Computed values

SiOₓ (amorphous, x = 1.5, cell formula Si₄₄O₆₆), reaction Si-Si + HCl → Si-Cl + H-Si of one molecule with one Si-Si bond, at one 2.3 Å bond picked for a low transition state, with the attacked Si bonded to 2 O and 2 Si, and the leaving Si to 3 O and 1 Si at angles of 107°, 108° and 116° to the bond, with the molecule beside it, before it reacts
functional: r2SCAN+rVV10
remark: the glass is a bond-switching model
Bader charge of the attacked Si: 1.73 e
Bader charge of the leaving Si: 2.34 e
Bader charge of the molecule's Cl: -0.37 e
Bader charge of the transferred H: 0.36 e

initially bare W(110), then modified (added Cl: 7.1 per nm²), recoil ejection of WCl from the surface, kick along the outward normal to the group WCl as a whole with ligands that it shared with its neighbours, which has 10 W-W, 1 W-Cl and 2 Cl-W bonds to the surface and whose W lies 1.93 Å below the highest atom, 0.85 nm² cell at 0 K
functional: r²SCAN
mean length of its W-W bonds to the surface (before the kick): 2.91 Å
length of its W-Cl bond to the surface (before the kick): 2.67 Å
mean length of its Cl-W bonds to the surface (before the kick): 2.52 Å
W-Cl bond length within the group (before the kick): 2.68 Å
total Bader charge of the group (before the kick): -0.35 e
Bader charge of the kicked W (before the kick): 0.23 e

hydroxylated rutile SnO₂(110) with terminal OH at 4.7 nm⁻² and bridging OH at 4.7 nm⁻², reaction O-H* + InCp → O-In* + CpH (first ligand exchange), in-plane supercell area 1.29 nm²
functional: r2SCAN+rVV10
remark: sensitive to the slab's thickness
Bader charge of the reacting In atom at the transition state: 0.84 e

amorphous In-Ga oxide (In:Ga = 1:5), O atom (bonded to 3 Ga; 3.56 Å from the defect) at interstitial H (charge -1; as H on metal; nearest metals Ga at 1.7 Å, Ga at 1.8 Å, Ga at 2.7 Å, Ga at 3.2 Å and Ga at 3.2 Å)
functional: LAK on r2SCAN geometries
remark: such values missed their lab check; a learned potential made the glass; usually not the lowest form at this charge
quadrupole coupling C_Q of ¹⁷O: 5.32 MHz

zinc-blende gallium monoarsenide, Ga_{As}–N_{As} center, charge 0, spin 1, about Cs symmetry, nucleus: As with 4 Ga at 2.45 to 2.47 Å, 4.02 Å from the atom with the most spin, mean of 2 alike, the higher in isotropic coupling's size of 2 such
functional: DD-PBE0 on HSE06 geometries
remark: the ground state is unsure
quadrupole coupling eQVzz/h of ⁷⁵As: 21.4 MHz
net spin on the atom (in its Voronoi cell): 0.052 electrons

HfSiO₄ (hafnium(IV) silicate) (space group #141), La_{Hf}–Ti_{Hf} center, charge-state-specific ground-state geometry
functional: HSE
remark: the supercell may bias an open shell's anisotropy; not checked against measurements
change in formation energy at a hydrostatic volume change of -1.5% (charge +1, Fermi level at the valence band top): 263 meV
change in formation energy at a hydrostatic volume change of +1.5% (charge +1, Fermi level at the valence band top): -269 meV
change in formation energy at -2% biaxial strain in the (001) plane (charge +1, Fermi level at the valence band top): 267 meV
change in formation energy at +2% biaxial strain in the (001) plane (charge +1, Fermi level at the valence band top): -315 meV
change in formation energy at -1% strain under uniaxial stress along [100] in the most favourable orientation (charge +1, Fermi level at the valence band top): 61 meV
change in formation energy at +1% strain under uniaxial stress along [100] in the most favourable orientation (charge +1, Fermi level at the valence band top): -81 meV

monoclinic hafnium(IV) oxide (space group #14), F_{O}–Ti_{Hf} center, on O bonded to 3 Hf at 2.08 Å on average, magnetization 0 μB per cell at charge +1 and 1 μB per cell at charge 0, not the lowest-energy form at charge 0
functional: DD-r2SCAN
remark: the host also self-traps holes; such values missed their lab check
emission width at 0 K (hole capture at charge 0): 0.57 eV

HfZrO₄ (hafnium zirconate) (space group #7), C_{O}–Sc_{Hf} center, polar orthorhombic phase, Hf and Zr in alternate (001) planes, charge +1, on the O site with 2 Hf at 2.04 to 2.13 Å and 1 Zr at 2.17 Å, atom: Sc with 6 O at 2.10 to 2.18 Å and 1 C at 2.24 Å, part of the defect
functional: r2SCAN ΔSCF
remark: such values missed their lab check, which had only other elements; the ground state's spin is unsure
core-level Sc 2p binding-energy shift (relative to Sc on Hf's site at charge -1): -0.67 eV
initial-state part of the Sc 2p shift (relative to Sc on Hf's site at charge -1): -0.31 eV
final-state (screening) part of the Sc 2p shift (relative to Sc on Hf's site at charge -1): -0.36 eV

beta-trisilicon tetranitride, v_{N}–Hᵢ center, N site, CN = 3 (Si), d_avg = 1.74 Å, M = 0 μB (q = -2), 1 μB (q = -3)
functional: HISS
remark: this method missed its lab check
transition level above valence band (-2/-3): 6.33 eV
transition level below conduction band (-2/-3): 0.30 eV

a single Sb adatom on bare α-Al2O3(0001)
functional: r2SCAN+rVV10
remark: this method missed its lab check on barriers
hopping diffusion barrier in the easiest direction: 0.583 eV

fourth transition state in the aqueous cleavage of the Si-H bond of SiH(NH2)2-H (a cluster model of hydrogen-rich nitride or polysilazane) by water, 3 further explicit waters, in pure water, associative path; at this point: Si-O forms and 2 H transfers
functional: B3LYP-D4/C-PCM
Si-H distance (bond to the leaving group): 1.494 Å
magnitude of the imaginary frequency: 152 cm-1
Si-O distance (forming bond): 2.389 Å
angle between the forming bond and the bond to the leaving group: 178 degrees

cubic SiC (3C, F-43m) doped with 7.6×10²⁰ cm⁻³ Mg (1.56% of the Si sites), periodic dopants in charge state q = 0, undoped lattice parameters from r2SCAN, w/o SOC
functional: TASK on r2SCAN geometries
remark: not checked against measurements
shift of the conduction band edge on doping (aligned at the host's cores): 0.057 eV
spectral weight kept by the conduction band edge: 99 %
share of the conduction band edge on Mg: 0.3 %
spin splitting of the conduction band edge (minority minus majority): 0.002 eV

bare Si(111) reconstructed 2×2 with adatoms and rest atoms, C atom (bonded to 2 H, O and C) of intact adsorbed EtOH, θ = 0.65 nm⁻²
functional: r2SCAN ΔSCF on r2SCAN+rVV10 geometries
remark: not checked against measurements; the real surface's full reconstruction is left out; less sure, as electrons probably drifted into a level that the hole pulls down
core-level C 1s binding-energy shift (relative to C bonded to 2 H, O and C in gaseous EtOH): 0.17 eV
final-state (screening) part of the C 1s shift (relative to C bonded to 2 H, O and C in gaseous EtOH): -2.02 eV

the aqueous oxidation of the In-Sb bond of InCl2(H2O)-SbH2 (a cluster model of InSb) by H2O2, 3 further explicit waters, etchant at 1 mol/L, multistep oxidation
functional: ωB97M-V/SMD//B3LYP-D4
remark: this method missed its lab check; includes the metal's uptake of water; the metal may hold too few waters
Gibbs energy of the first transition state relative to the separated reactants (In-O forms and 2 H transfers, 25 °C): 66.3 kJ/mol
Gibbs energy of the intermediate relative to the separated reactants (with the bond whole and a new group other than water on the metal, 25 °C): 43.8 kJ/mol
Gibbs energy of the second transition state relative to the separated reactants (Sb-O forms, In-Sb breaks and O-O breaks, 25 °C): 120.0 kJ/mol

InF₃(011̄2), reaction In(NMe3)* + 3 F* → In vacancy + InF3(NMe3)(g) at a top In atom (originally bonded to 6 F), 1.17 nm² slab cell
functional: rev-vdW-DF2//r2SCAN+rVV10
remark: not checked against measurements; a state may be metastable
desorption energy of the etch product: 3.83 eV

amorphous In-Ga oxide (In:Ga = 2:1), O atom (bonded to 4 In; to 3 In without the defect; 3.92 Å from the defect) at an O vacancy (charge +2; the missing O was bonded to 3 In and 1 Ga; nearest metals Ga at 1.8 Å, In at 2.1 Å, In at 2.1 Å, In at 2.6 Å and Ga at 3.8 Å)
functional: r²SCAN
remark: such values missed their lab check; a learned potential made the glass; includes a lasting rearrangement of the glass
quadrupole coupling C_Q of ¹⁷O: 3.00 MHz
field-gradient asymmetry η: 0.87

amorphous Al₂O₃ on an amorphous InGaZn₄O₇ substrate, O atom (bonded to 1 Al at 1.77 Å and 2 Zn at 1.88 to 2.02 Å; 2.8 Å from the defect's centre; 0.4 Å into the amorphous Al2O3 from the interface) at an O vacancy (charge 0; 0.1 Å into the amorphous Al2O3 from the interface) in a stack
functional: r2SCAN ΔSCF on HSE06 geometries
remark: atoms' shifts narrowly missed their lab check; one small model of the interface; includes a wider rearrangement of the stack
core-level O 1s binding-energy shift (relative to the same atom without the defect): -0.47 eV

InGaZnO₄ (amorphous), O atom (bonded to 2 In and 2 Zn; 2.68 Å from the defect) at an O vacancy with one H 4.2 Å away (charge -1; as H on metal; the missing O was bonded to 2 In, 1 Ga and 1 Zn; the metals nearest to the vacant site are In at 1.6 Å, In at 2.0 Å, Zn at 2.2 Å, Ga at 3.3 Å and Ga at 3.4 Å)
functional: HSE06 on r2SCAN geometries
remark: such values missed their lab check; a learned potential made the glass; metals trap two of the electrons, and in HSE06 such forms are almost never as stable as charge +1; the sign means little, as η is near 1
quadrupole coupling C_Q of ¹⁷O: -2.68 MHz

AlH(CH₃)–H bond-breaking step AlH₂(CH₃)* → AlH(CH₃)* + H* on Al-terminated D023-ZrAl₃(110)
functional: RPBE//rev-vdW-DF2
activation barrier from the adsorbed reactant: 0.34 eV
energy of the transition state relative to the gas-phase reactant: -1.42 eV

Ta₄N₅ (space group #87), interstitial H diffusion, top of the minimum-energy path for diffusion along [001], 1 N in the first coordination shell of H
functional: r²SCAN
remark: rough, from a coarse k-mesh
relaxation volume: 5.2 Å³

CuAl₂ (copper dialuminide) (space group #140), freestanding 0.75-nm-thick (101)-oriented thin film, 12 atomic planes, both surfaces ending in Al 0.34 Å above the adjacent Cu plane as cut, ordered Cl overlayer adsorbed on the upper surface at 4.3 atoms nm⁻², current in the [11̄1̄] direction at 300 K, from atomic-sphere projections
functional: r²SCAN
share of the ballistic conductance (layer 12 from the top, Al): 7.5 %

polar orthorhombic (Pca21) ZrO₂ with La on 3.12% of the cation sites and H on 1.56% of the anion sites, fully relaxed, one Zr₃₁LaO₆₃H special quasirandom structure (SQS), single-domain, x_1 along the long axis and x_3 along P, with P referenced to fluorite
functional: r2SCAN+rVV10
remark: not checked against measurements
elastic constant C44: 86 GPa
elastic constant C55: 86 GPa
elastic constant C66: 120 GPa

Al(acac)(CH3) adsorbed on Ru(10-11), acac: acetylacetonate
functional: rev-vdW-DF2
remark: this method missed its lab check
formation energy (against Al(s), CH4(g), H2O(g) and H2(g)): 1.20 eV

α-cristobalite SiO₂(101) slab bearing 4.9 single silanols (≡Si-OH) per square nanometer of surface, band of the Si-O stretch of OH bonded to Si (mixed with the motion of the slab's own bonds; the higher in wavenumber of 2 such; 3 modes per cell) at the reacting site after the step O-MoCl4* + BEt3 → O-MoEtCl3* + BEt2Cl (earlier: MoCl5 binds at O-H and loses Cl as HCl), 1.6 nm² per periodic cell
functional: rev-vdW-DF2
remark: the product may have lower forms
mean length of the stretching bonds: 1.634 Å